Computed values

At the r2SCAN+rVV10 level, the point defect Pd_Ni in Ni6SnY12 in Im-3 (1 of 12 replaced) shows an electronic density of states near the Fermi level (within about 0.4 eV) of 0.779 states/eV per atom.
At the r2SCAN+SOC level, Sb4Te3 in R-3m shows a theoretical energy gap between occupied and unoccupied states of 0.086 eV.
According to PBEsol, Mn2FeCoAl2 in P4mm has a ρ of 6.792 g/cm^3, an average nearest-neighbor distance of 2.400 Å, an average distance d_avg from Fe to the 8 nearest atoms of 2.449 Å and an average distance d_avg from Co to the 8 nearest atoms of 2.425 Å.
According to r2SCAN, Sb substituting for Cd (site 2 of 2) in CdZnSeTe in Pm (1 in 8) has a theoretical largest energy gap near the Fermi level of 1.192 eV and a theoretical energy gap between occupied and unoccupied states of 0.000 eV.
At the HSE06 level, Cs2GaH4Cl in P4/mmm shows a cell volume per atom of 27.5 Å^3/atom.
At the PBEsol level, As substituting for P in MgGeP2 in I-42d (1 in 16) shows a substitution energy E_sub of 0.16 eV.
At the optB88-vdW level, a thin (100)-oriented layer of N3V4 (thickness of about 8 Å, with substitution of the outermost V by Nb) shows an electronic density of states near the Fermi level (within about 0.2 eV) of 0.698 states/eV per atom.
According to PBEsol, Al6AsB2N2P5 in P1 (remark: doubtful: it relaxed to a cell whose proportions differ from the given one's by over 8%) has a cell volume per atom of 15.7 Å^3/atom.